First-principles data

Calculations on AuSbS3 [P21/c, #14] with r2SCAN+rVV10 yield an electron band mass of 0.41 mₑ.
With r²SCAN, we obtain for CaMg2Al6O12 [P-6, #174] an elastic stiffness constant C11 of 407 GPa, an elastic stiffness constant C12 of 143 GPa, an elastic stiffness constant C13 of 89.6 GPa, an elastic stiffness constant C33 of 499 GPa and an elastic stiffness constant C44 of 119 GPa.
Calculations on Co6NiPt12 [R-3, #148] with r²SCAN yield a modulus of the Co atomic spin moment with SO coupling of 2.17 μ_B, a modulus of the Ni atomic spin moment with SO coupling of 0.88 μ_B, a modulus of the Pt atomic spin moment with SO coupling of 0.35 μ_B and a total spin magnetic moment with spin-orbit coupling of 17.08 μB per formula unit.
Calculations on Sr2Pd3AlSi4 [P-4m2, #115] with r²SCAN yield an elastic stiffness constant C11 of 166 GPa, an elastic stiffness constant C12 of 49.8 GPa, an elastic stiffness constant C13 of 77.5 GPa, an elastic stiffness constant C33 of 150 GPa, an elastic stiffness constant C44 of 56.0 GPa and an elastic stiffness constant C66 of 31.8 GPa.
Calculations on C8H14N4O4S2Zn [C2/c, #15] with r2SCAN+rVV10 yield a number of 2p electrons per nitrogen atom in filled states of 3.8, a band center ε_2p − E_VBM of occupied N states of -5.47 eV, a number of 1s electrons per hydrogen atom in filled states of 0.6, a band center ε_1s − E_VBM of occupied H states of -6.16 eV, a number of 3p electrons per sulfur atom in filled states of 4.5 and a band center ε_3p − E_VBM of occupied S states of -1.59 eV.
Calculations on Nb4Ni2N [Fd-3m, #227] with r²SCAN yield a mean atomic volume of 13.9 A^3/atom.
Calculations on AuGeS [Amm2, #38] with r²SCAN yield a ρλ along the worst axis of 32.3 ×10⁻¹⁶ Ω m².
With r²SCAN, we obtain for TaRuIrZn [F-43m, #216] a distance between the nearest ruthenium and zinc atoms of 2.67 Å, a distance between the nearest tantalum and iridium atoms of 2.67 Å and a distance between the nearest tantalum and ruthenium atoms of 2.67 Å.
Calculations on TiFeIrGe [F-43m, #216] with r²SCAN yield a mean atomic volume of 13.6 A^3/atom.
With r2SCAN+U, we obtain for WSi2O6 [C2/c, #15] an electron DOS effective mass of 9.0 mₑ, a conduction-band effective DOS at 300 K of 6.8e+20 cm^-3, an energy separation to the next conduction band of the same spin of 0.10 eV, an energy separation to the opposite-spin conduction band minimum of 0.97 eV, an effective hole mass of 4.5 mₑ and a hole DOS effective mass of 4.0 mₑ.
With r2SCAN+rVV10, we obtain for C2H5N5 [P31, #144] a valence-band separation Ev1 − Ev2 of 0.00 eV.
With r2SCAN shifted to the HSE06 gap, we obtain for Na2Al2SnS6 [C2/m, #12] a refractive index at 589 nm normal to the ab plane of 2.26, a refractive index n along [010] at λ = 589 nm of 2.46 and an a-axis refractive index at 589 nm of 2.46.